Simulation summary

Calculations on a neutral Co vacancy in CoSi2 (space group Fm-3m) with PBEsol on r²SCAN geometries (remark: not checked against measurements) yield a formation energy with μ_Co = E_bulk(Co) of 2.29 eV.
Calculations on CCHCHCHCC on Ru(10-15) with RPBE//rev-vdW-DF2 (remark: the same calculation in rev-vdW-DF2 missed its lab check) yield a ΔE_form (ref. CH4(g) and H2(g)) of 7.06 eV.
Calculations on Cl_O in amorphous In-Ga-Zn-O (In:Ga:Zn = 2:3:1) (O site originally coordinated by two Ga (1.84, 1.85 Å) and one In (2.16 Å), Fermi level at the CBM, referenced to ½Cl2 and ½O2) with HISS (remark: a learned potential made the glass; not checked against measurements; one site in one model; the ion has left its site, so it's more like an interstitial near a neutral vacancy) yield an E_form, charge state -1 of 2.92 eV.
Calculations on molecular O2 at an interstitial site in a-InGaZnO4 with a reduced density of 5.24 g/cm³ (relative to O2 gas with E_F at the conduction band minimum, for a void-adjacent site whose q = 0 configuration is triplet O2 with neither O metal-bound) with DFT (r2SCAN) (remark: a learned potential made the glass; not checked against measurements, and a related check on crystals missed; without dispersion; one site in one model) yield an E_form, charge state 0 of -0.11 eV, an E_form, charge state -1 of -0.26 eV and an E_form, charge state -2 of -0.30 eV.
With r²SCAN+rVV10//rev-vdW-DF2, we obtain for atomic Rh adsorbed on Rh(111) precovered with 9.9 AlF per nm² (cell cross-section 1.01 nm^2) (remark: the same calculation in rev-vdW-DF2 missed its lab check on clean surfaces; the slab's lower magnetic state isn't used) a formation energy with respect to Rh(s) of -0.33 eV and a change in adsorbate binding energy from the clean surface (positive = weakened, negative = strengthened) of -1.95 eV.
Calculations on O_i defect in amorphous In-Ga-Zn oxide, cation ratio In:Ga:Zn = 1:4:1 (at a site where it rests at charge 0 as a peroxide ion, with O bonded to Ga at 2.03 Å, Ga at 2.10 Å, and O bonded to Zn at 2.03 Å, In at 2.17 Å, In at 2.25 Å, Fermi level at the conduction band minimum, against ½O2) with hybrid DFT (HSE06) (remark: a learned potential made the glass; not checked against measurements, and a related check on crystals missed; a single hole may be bound too weakly; one site in one model) yield an E_form, charge state -1 of -0.20 eV.
With RPBE//rev-vdW-DF2, we obtain for Mo((CH3)3CN)2(CH3)Cl adsorbed on Mo(110) (remark: the same calculation in rev-vdW-DF2 missed its lab check; a ligand is bound by another atom than usual) a ΔE_f (vs. Mo(s), CH4(g), NH3(g), HCl(g), H2(g)) of 7.08 eV.
With r²SCAN+rVV10//rev-vdW-DF2, we obtain for SiH2CH3 on Cu(111) (remark: the same calculation in rev-vdW-DF2 missed its lab check) a formation energy taking CH4(g), SiH4(g) and H2(g) as reference states of -0.66 eV.
Calculations on a doubly H-occupied O vacancy in amorphous gallium zinc oxide (Ga/Zn = 1/1) (mean over sites, Fermi level at the conduction band minimum, against ½O2 and ½H2) with HSE06 (relaxed in HSE06) (remark: a learned potential made the glass; not checked against measurements) yield an E_form, charge state +2 of 4.11 eV and an E_form, charge state 0 of 4.01 eV.
With HISS, we obtain for an O vacancy near the interface of Hf0.5Zr0.5O2/SiO2 on Si(001) (2.8 Å into the amorphous Hf0.5Zr0.5O2 from interface 3, the second interface of SiO2 with Hf0.5Zr0.5O2, at a site bonded to 1 Hf + 3 Zr, Fermi level at the VBM of Si, against O2 molecules) (remark: one site in one model; not checked against measurements) an E_form(q = +1) of 6.00 eV and an E_form(q = 0) of 6.49 eV.
Calculations on Ir(CO) on Ir(111) with 5.8 preadsorbed CO per nm² (cell cross-section 1.03 nm^2) with RPBE//rev-vdW-DF2 (remark: the same calculation in rev-vdW-DF2 missed its lab check on clean surfaces) yield an E_f (vs. Ir(s), CH4(g), H2O(g), H2(g)) of 2.86 eV and a change in adsorbate binding energy from the clean surface (positive = weakened, negative = strengthened) of 0.48 eV.
With r²SCAN+rVV10//rev-vdW-DF2, we obtain for CH3N(CH3)CH2CHN(CH3)CH3 adsorbate on NiSi2(111), Si-terminated (remark: the same calculation in rev-vdW-DF2 missed its lab check) a formation energy taking CH4(g), NH3(g) and H2(g) as reference states of 5.30 eV.
Calculations on the H interstitial near the interface between HfO2/SiO2 and Si0.75Ge0.25(001) strained to Si (0.5 Å into the Si0.75Ge0.25 from interface 4, the lower (001) face of Si0.75Ge0.25 against SiO2, bonded to 1 Si at charge +1, bonded to 1 Si at charge -1, Fermi level at the VBM of Si0.75Ge0.25, against H2 molecules) with HISS (remark: one site in one model; not checked against measurements) yield an E_form(q = +1) of 0.44 eV, an E_form(q = 0) of 1.26 eV and an E_form(q = -1) of 1.74 eV.
With optB88-vdW//rev-vdW-DF2, we obtain for surface-bound HCO on silicon-terminated tetragonal MoSi2(112) (remark: the same calculation in rev-vdW-DF2 missed its lab check) a formation energy taking CH4(g), H2O(g) and H2(g) as reference states of 1.23 eV.
With r²SCAN+rVV10//rev-vdW-DF2, we obtain for CH3NC(CH3)(O)NCH3 adsorbed on Co(0001) (remark: the same calculation in rev-vdW-DF2 missed its lab check) an E_form using CH4, NH3, H2O and H2 gases as references of 4.59 eV.
With RPBE//rev-vdW-DF2, we obtain for adsorbed cyclo[C(CHC)CCHCHCH] on the Al-terminated RuAl(100) surface (remark: the same calculation in rev-vdW-DF2 missed its lab check) a ΔE_form (ref. CH4(g) and H2(g)) of 10.68 eV.